Computed values

| Formula | Space group | Method | Result | measured |
|---|---|---|---|---|
| Hg3SbI3 | Pm | DFT-r2SCAN | mass per unit volume 6.636 g/cc; mean NN distance 2.791 Å; unit-cell parameter a 7.493 Å; b-axis length 4.943 Å; unit-cell parameter c 7.597 Å; β (conventional cell) 100.9 degrees | - |
| PF5 | P63/mmc | HSE06+D3 | mass per unit volume 2.542 g/cc; mean NN distance 1.552 Å; shortest F–X distance (X in the first shell) 1.534 Å; d_max from F to its first coordination shell 1.588 Å | - |
| CaZnGe | P63/mmc | DFT-PBEsol | mass per unit volume 4.702 g/cc; mean NN distance 2.692 Å; unit-cell parameter a 4.247 Å; unit-cell parameter c 8.051 Å; average Ge-site bond length (3 nearest neighbors) 2.452 Å | - |
| CsKHgSe2 | I-4m2 | DFT-HSE06 | mass per unit volume 4.983 g/cc; mean NN distance 3.157 Å; unit-cell parameter a 4.849 Å; unit-cell parameter c 15.04 Å; average K-site bond length (4 nearest neighbors) 2.942 Å | - |
| LiBiF4 | I41/amd | DFT-r2SCAN | mass per unit volume 6.086 g/cc; mean NN distance 2.341 Å; unit-cell parameter a 5.403 Å; unit-cell parameter c 10.91 Å; average Li-site bond length (8 nearest neighbors) 2.338 Å | - |
| TiAu2Cu | P4/mmm | DFT-r2SCAN | mass per unit volume 13.36 g/cc; mean NN distance 2.709 Å; unit-cell parameter a 3.030 Å; unit-cell parameter c 6.841 Å; average Ti-site bond length (12 nearest neighbors) 2.883 Å | - |
| SiO2 | I4/m | DFT-HSE06 | mass per unit volume 3.556 g/cc; mean NN distance 1.761 Å; unit-cell parameter a 9.183 Å; unit-cell parameter c 2.662 Å; average Si-site bond length (6 nearest neighbors) 1.777 Å | SiO2 (α tridymite, C2/c): density = 2270 kg/m³ |
| Hf3WC4 | Pm-3m | DFT-r2SCAN | mass per unit volume 13.51 g/cc; mean NN distance 2.276 Å; unit-cell parameter a 4.552 Å; average W-site bond length (6 nearest neighbors) 2.276 Å | - |
| Ca2PtAuN | P4/mmm | DFT-r2SCAN | mass per unit volume 8.406 g/cc; mean NN distance 2.400 Å; unit-cell parameter a 4.989 Å; unit-cell parameter c 3.859 Å; average Pt-site bond length (2 nearest neighbors) 1.930 Å | - |
| FeCo5Ge2 | I4/mmm | DFT-PBEsol | mass per unit volume 9.351 g/cc; mean NN distance 2.474 Å; unit-cell parameter a 5.096 Å; unit-cell parameter c 6.781 Å; Fe–neighbour distance averaged over the 12 closest atoms 2.498 Å; Co–neighbour distance averaged over the 12 closest atoms 2.498 Å | - |
| NaInZrF6 | P312 | DFT-r2SCAN | mass per unit volume 3.431 g/cc; mean NN distance 2.134 Å; unit-cell parameter a 5.869 Å; average Zr-site bond length (6 nearest neighbors) 2.019 Å | - |
| 2H-SnS2 | P-3m1 | r²SCAN+D3(BJ) | mass per unit volume 4.397 g/cc; mean NN distance 2.569 Å; unit-cell parameter a 3.659 Å; unit-cell parameter c 5.955 Å; Sn–neighbour distance averaged over the 6 closest atoms 2.569 Å | density = 4.5 g/cm³ (288 to 298 K), a = 3.65, c = 5.89 Å (CdI2 type) |
| Cd3Ga3As3SeS2 | Cm | DFT-r2SCAN | mass per unit volume 5.179 g/cc; mean NN distance 2.440 Å; unit-cell parameter a 7.052 Å; b-axis length 12.21 Å; unit-cell parameter c 7.200 Å; β (conventional cell) 109.0 degrees | - |
| TaW4Mo | Pm | DFT-r2SCAN | mass per unit volume 17.36 g/cc; mean NN distance 2.734 Å; Ta–neighbour distance averaged over the 8 closest atoms 2.771 Å | - |
| GeTi2SiSb2 | P-4m2 | DFT-r2SCAN | mass per unit volume 6.635 g/cc; mean NN distance 2.712 Å; unit-cell parameter a 3.661 Å; unit-cell parameter c 8.215 Å; average Ti-site bond length (9 nearest neighbors) 2.805 Å | - |
| CaSn3Te4 | Pm-3m | DFT-PBEsol | mass per unit volume 6.055 g/cc; mean NN distance 3.144 Å; unit-cell parameter a 6.288 Å; Sn–neighbour distance averaged over the 6 closest atoms 3.144 Å; Ca–neighbour distance averaged over the 6 closest atoms 3.144 Å | - |
| Ti4Si3Pt | Cmmm | DFT-r2SCAN | mass per unit volume 6.748 g/cc; mean NN distance 2.678 Å; unit-cell parameter a 7.609 Å; b-axis length 7.611 Å; unit-cell parameter c 4.001 Å; average Pt-site bond length (12 nearest neighbors) 2.745 Å | - |
| SrCuAgPbSSe3 | P1 | DFT-r2SCAN | mass per unit volume 5.922 g/cc; mean NN distance 2.529 Å; unit-cell parameter a 6.440 Å; b-axis length 6.456 Å; unit-cell parameter c 6.497 Å; average Pb-site bond length (4 nearest neighbors) 2.650 Å | - |
| La4NiPt3Bi4 | P-43m | DFT-r2SCAN | mass per unit volume 10.35 g/cc; mean NN distance 2.956 Å; unit-cell parameter a 6.888 Å; Ni–neighbour distance averaged over the 8 closest atoms 2.945 Å; Pt–neighbour distance averaged over the 8 closest atoms 2.995 Å | - |
| YNbGe | P4/nmm | DFT-r2SCAN | mass per unit volume 6.638 g/cc; mean NN distance 2.848 Å; unit-cell parameter a 4.037 Å; unit-cell parameter c 7.812 Å; average Ge-site bond length (9 nearest neighbors) 2.909 Å | - |
| RbLi2As | R-3m | DFT-PBEsol | mass per unit volume 2.905 g/cc; mean NN distance 2.744 Å; unit-cell parameter a 4.440 Å; unit-cell parameter c 17.50 Å; average As-site bond length (6 nearest neighbors) 2.582 Å | - |
| Mg2HgZnTe2Se2 | Pmm2 | DFT-r2SCAN | mass per unit volume 5.151 g/cc; mean NN distance 2.598 Å; unit-cell parameter a 4.353 Å; b-axis length 8.799 Å; unit-cell parameter c 6.125 Å; Te–neighbour distance averaged over the 4 closest atoms 2.742 Å | - |
| ZnS | R-3m | r²SCAN+D3(BJ) | mass per unit volume 4.050 g/cc; mean NN distance 2.296 Å; S–neighbour distance averaged over the 4 closest atoms 2.360 Å | ZnS (wurtzite, P63mc): density = 4.087 g/cm³ (298 K, artificial, 0.15% Fe total impurity) |